Computed values

At the GGA-PBEsol level, C$_3$N$_3$Ti$_5$W (space group P4mm) shows an elastic modulus C$_{33}$ of 624.3 GPa, an elastic modulus C$_{44}$ of 176.4 GPa, a Poisson's ratio (Voigt–Reuss–Hill average) of 0.222, a polycrystalline longitudinal sound velocity of 8.988 km/s, a transverse sound velocity v$_t$ of the polycrystalline aggregate of 5.373 km/s and an elastic Debye temperature θ$_D$ of 831.3 K.